Computed values

formula & symmetry & functional & γ$_{surf}$ [J/m²] \\
\hline
W$_{2}$MnB$_{4}$ (110) surface & Immm & r2SCAN meta-GGA & 2.1 \\